DFT results

r²SCAN predicts that In<sub>2</sub>GeTe<sub>4</sub> [I-4] (remark: signs depend on the cell's orientation) has a SHG tensor component d<sub>31</sub> of 207 pm/V and a SHG tensor component d<sub>14</sub> of 12.0 pm/V.